DFT results

crystal & system & theory & remark & result \\
\hline
amorphous Ga-Zn oxide (Ga:Zn = 5:1) & O atom (bonded to 3 Ga; 2.66 Å from the defect) at an O vacancy holding one H (charge +1; as H on metal; the missing O was bonded to 2 Ga and 1 Zn; nearest metals Ga at 1.8 Å, Ga at 2.2 Å, Zn at 2.4 Å, Ga at 2.9 Å and Ga at 3.1 Å) & r2SCAN & such values missed their lab check; a learned potential made the glass & ¹⁷O C_Q 5.48 MHz; EFG tensor asymmetry 0.33 \\
gallium zinc oxide (amorphous, 2 Ga per 1 Zn) & O atom (bonded to 2 Ga and 1 Zn; to 2 Ga without the defect; 3.55 Å from the defect) at an O vacancy holding one H (charge +1; as H on metal; the missing O was bonded to 2 Ga and 1 Zn; nearest metals Ga at 1.7 Å, Zn at 3.0 Å, Ga at 3.0 Å, Ga at 3.2 Å and Ga at 3.5 Å) & r2SCAN & such values missed their lab check; a learned potential made the glass; includes a lasting rearrangement of the glass & ¹⁷O C_Q 5.97 MHz; EFG tensor asymmetry 0.40 \\
amorphous mixed oxide of indium, gallium and zinc in the atomic proportions 3:1:1 & O atom (bonded to 1 In, 1 Ga and 2 Zn; 2.56 Å from the defect) at an O vacancy holding one H (charge -1; as H on metal; the missing O was bonded to 2 In and 2 Zn; nearest metals Zn at 1.9 Å, In at 2.2 Å, In at 2.3 Å, Zn at 2.3 Å and Zn at 3.0 Å) & HSE06 on r2SCAN geometries & such values missed their lab check; a learned potential made the glass; it may ionize in a larger cell; metals trap two of the electrons, and in HSE06 such forms are almost never as stable as charge +1 & ¹⁷O C_Q 3.02 MHz \\
amorphous mixed oxide of indium, gallium and zinc in the atomic proportions 2:3:1 & O atom (bonded to 1 In, 2 Ga and 1 Zn at 1.98 to 2.12 Å), defect-free quenched configuration #6 & LAK on r2SCAN geometries & such values missed their lab check; a learned potential made the glass & ¹⁷O C_Q -1.30 MHz \\
amorphous Ga2O3 & O atom (bonded to 3 Ga at 1.88 to 1.89 Å), defect-free, quenched sample 8 & LAK on r2SCAN geometries & such values missed their lab check; a learned potential made the glass & ¹⁷O C_Q 5.96 MHz \\
amorphous mixed oxide of indium, gallium and zinc in the atomic proportions 1:3:6 & O atom (bonded to 1 In, 1 Ga and 1 Zn; 3.98 Å from the defect) at an O vacancy with one H 2.9 Å away (charge -1; as H on metal; the missing O was bonded to 1 Ga and 2 Zn; the metals nearest to the vacant site are Ga at 1.5 Å, Zn at 1.7 Å, Zn at 1.8 Å, Zn at 2.7 Å and Ga at 3.3 Å) & HSE06 on r2SCAN geometries & such values missed their lab check; a learned potential made the glass; metals trap two of the electrons, and in HSE06 such forms are almost never as stable as charge +1 & ¹⁷O C_Q 5.56 MHz \\
amorphous In-Ga oxide (In:Ga = 2:1) & O atom (bonded to 2 In and 2 Ga; 3.63 Å from the defect) at an O vacancy holding one H (charge -1; as H on metal; the missing O was bonded to 2 In and 1 Ga; nearest metals Ga at 1.5 Å, In at 2.0 Å, In at 2.6 Å, In at 3.2 Å and Ga at 3.2 Å) & HSE06 on r2SCAN geometries & such values missed their lab check; a learned potential made the glass; it may ionize in a larger cell; metals trap two of the electrons, and in HSE06 such forms are almost never as stable as charge +1; the sign means little, as η is near 1 & ¹⁷O C_Q 2.21 MHz \\
indium zinc oxide (amorphous, 5 In per 1 Zn) & O atom (bonded to 4 In at 2.12 to 2.43 Å), defect-free quenched configuration #4 & r2SCAN with semicore states & such values missed their lab check; a learned potential made the glass & ¹⁷O C_Q 1.59 MHz \\
indium zinc oxide (amorphous, 1 In per 2 Zn) & O atom (bonded to 1 In and 3 Zn at 1.89 to 2.28 Å), defect-free quenched configuration #4 & r2SCAN with semicore states & such values missed their lab check; a learned potential made the glass & ¹⁷O C_Q 2.47 MHz \\
indium zinc oxide (amorphous, 2 In per 1 Zn) & O atom (bonded to 3 In and 1 Zn; 3.66 Å from the defect) at an O vacancy holding two H (charge 0; as two H on metals; the missing O was bonded to 1 In and 2 Zn; nearest metals Zn at 2.0 Å, In at 2.1 Å, Zn at 2.3 Å, In at 3.4 Å and In at 3.4 Å) & r2SCAN & such values missed their lab check; a learned potential made the glass & ¹⁷O C_Q 2.98 MHz; EFG tensor asymmetry 0.66 \\
a-In$_2$O$_3$ & O atom (bonded to 4 In; to 3 In without the defect; 3.67 Å from the defect) at an O vacancy (charge 0; the missing O was bonded to 3 In; nearest metals In at 1.9 Å, In at 2.0 Å, In at 2.3 Å, In at 2.5 Å and In at 3.4 Å) & r2SCAN & such values missed their lab check; a learned potential made the glass; it may ionize in a larger cell; includes a lasting rearrangement of the glass & ¹⁷O C_Q -1.71 MHz; EFG tensor asymmetry 0.66 \\
amorphous mixed oxide of indium, gallium and zinc in the atomic proportions 1:1:2 & O atom (bonded to 1 In, 1 Ga and 2 Zn at 1.84 to 2.26 Å), defect-free quenched configuration #8 & r2SCAN with semicore states & such values missed their lab check; a learned potential made the glass & ¹⁷O C_Q -1.64 MHz \\
amorphous mixed oxide of indium, gallium and zinc in the atomic proportions 1:1:4 & O atom (bonded to 2 Ga and 2 Zn; 3.50 Å from the defect) at interstitial H (charge -1; as a hydroxyl; nearest metals Zn at 2.3 Å, Zn at 2.5 Å, Zn at 2.5 Å, Zn at 2.6 Å and Ga at 2.9 Å) & r2SCAN & such values missed their lab check; a learned potential made the glass; it may ionize in a larger cell; metals trap two of the electrons, and in HSE06 such forms are almost never as stable as charge +1; includes a lasting rearrangement of the glass & ¹⁷O C_Q -2.86 MHz; EFG tensor asymmetry 0.25 \\
amorphous mixed oxide of indium, gallium and zinc in the atomic proportions 1:4:1 & O atom (bonded to 2 In and 1 Ga; to 2 In and 2 Ga without the defect; 3.56 Å from the defect) at an O vacancy holding two H (charge +2; as one H on metal and a hydroxyl; the missing O was bonded to 3 Ga; nearest metals Ga at 1.5 Å, Zn at 2.9 Å, Ga at 3.0 Å, Ga at 3.0 Å and Ga at 3.0 Å) & HSE06 on r2SCAN geometries & such values missed their lab check; a learned potential made the glass; includes a lasting rearrangement of the glass & ¹⁷O C_Q 5.23 MHz \\
indium gallium oxide (amorphous, 1 In per 5 Ga) & O atom (bonded to 1 In and 2 Ga; 3.13 Å from the defect) at interstitial H (charge -1; as a hydroxyl; nearest metals Ga at 2.5 Å, In at 2.7 Å, Ga at 2.7 Å, Ga at 2.9 Å and Ga at 2.9 Å) & r2SCAN & such values missed their lab check; a learned potential made the glass; metals trap two of the electrons, and in HSE06 such forms are almost never as stable as charge +1 & ¹⁷O C_Q 5.15 MHz; EFG tensor asymmetry 0.29 \\
indium gallium oxide (amorphous, 1 In per 1 Ga) & O atom (bonded to 2 In and 2 Ga; to 1 In and 2 Ga without the defect; 3.49 Å from the defect) at an O vacancy (charge 0; the missing O was bonded to 1 In and 2 Ga; nearest metals In at 1.3 Å, Ga at 1.6 Å, In at 3.5 Å, Ga at 3.5 Å and Ga at 3.5 Å) & r2SCAN & such values missed their lab check; a learned potential made the glass; includes a lasting rearrangement of the glass; the sign means little, as η is near 1 & ¹⁷O C_Q -2.76 MHz; EFG tensor asymmetry 0.97 \\
amorphous mixed oxide of indium, gallium and zinc in the atomic proportions 1:2:1 & O atom (bonded to 1 In, 2 Ga and 1 Zn at 1.86 to 2.23 Å), defect-free quenched configuration #5 & LAK on r2SCAN geometries & such values missed their lab check; a learned potential made the glass & ¹⁷O C_Q 4.26 MHz \\
amorphous mixed oxide of indium, gallium and zinc in the atomic proportions 4:2:3 & O atom (bonded to 2 In and 1 Zn; 3.05 Å from the defect) at an O vacancy (charge +2; the missing O was bonded to 4 In; nearest metals In at 2.3 Å, In at 2.5 Å, In at 2.6 Å, Zn at 3.2 Å and In at 3.4 Å) & HSE06 on r2SCAN geometries & such values missed their lab check; a learned potential made the glass & ¹⁷O C_Q -4.49 MHz \\
amorphous mixed oxide of indium, gallium and zinc in the atomic proportions 2:1:2 & O atom (bonded to 1 In and 2 Ga; 3.43 Å from the defect) at an O vacancy (charge +2; the missing O was bonded to 2 In and 1 Ga; nearest metals Ga at 2.0 Å, In at 2.4 Å, In at 2.4 Å, Zn at 3.1 Å and Ga at 3.3 Å) & HSE06 on r2SCAN geometries & such values missed their lab check; a learned potential made the glass & ¹⁷O C_Q 5.32 MHz \\
indium zinc oxide (amorphous, 1 In per 1 Zn) & O atom (bonded to 3 In and 2 Zn; 3.32 Å from the defect) at an O vacancy (charge 0; the missing O was bonded to 3 In; nearest metals In at 2.0 Å, In at 2.3 Å, In at 2.6 Å, Zn at 3.2 Å and Zn at 3.3 Å) & LAK on r2SCAN geometries & such values missed their lab check; a learned potential made the glass; it may ionize in a larger cell; the sign means little, as η is near 1 & ¹⁷O C_Q -0.73 MHz \\
indium gallium oxide (amorphous, 1 In per 2 Ga) & O atom (bonded to 1 In and 2 Ga; 3.81 Å from the defect) at an O vacancy (charge +2; the missing O was bonded to 1 In and 2 Ga; nearest metals Ga at 2.0 Å, Ga at 2.1 Å, In at 2.2 Å, Ga at 3.3 Å and Ga at 3.5 Å) & LAK on r2SCAN geometries & such values missed their lab check; a learned potential made the glass & ¹⁷O C_Q 4.55 MHz \\
amorphous mixed oxide of indium, gallium and zinc in the atomic proportions 3:2:1 & O atom (neighbours Ga at 1.88 Å (which has 4 O), Zn at 2.07 Å (4 O), In at 2.10 Å (4 O), Zn at 2.49 Å (5 O); 2.48 Å from the defect) at an O vacancy (charge +2; the missing O was bonded to 1 In, 1 Ga and 2 Zn; nearest metals In at 2.2 Å, Zn at 2.3 Å, Ga at 2.5 Å, Zn at 2.6 Å and In at 3.6 Å) & r2SCAN & such values missed their lab check; a learned potential made the glass; includes a lasting rearrangement of the glass & ¹⁷O C_Q -4.64 MHz; EFG tensor asymmetry 0.77 \\
amorphous mixed oxide of indium, gallium and zinc in the atomic proportions 5:1:3 & O atom (bonded to 2 In, 1 Ga and 1 Zn at 1.88 to 2.26 Å), defect-free quenched configuration #5 & r2SCAN with semicore states & such values missed their lab check; a learned potential made the glass & ¹⁷O C_Q 3.41 MHz \\
amorphous InGaZnO$_4$ cooled from the melt at 270 K/ps & O atom (neighbours Ga at 1.85 Å (which has 2 O), Ga at 1.92 Å (5 O), In at 2.16 Å (6 O); 2.54 Å from the defect) at an O vacancy with one H 2.7 Å away (charge -1; as H on metal; the missing O was bonded to 1 In, 1 Ga and 1 Zn; the metals nearest to the vacant site are In at 1.3 Å, Ga at 1.6 Å, Zn at 2.7 Å, In at 3.1 Å and Ga at 3.4 Å) & r2SCAN & such values missed their lab check; a learned potential made the glass; metals trap two of the electrons, and in HSE06 such forms are almost never as stable as charge +1; the sign means little, as η is near 1 & ¹⁷O C_Q 4.34 MHz; EFG tensor asymmetry 0.91 \\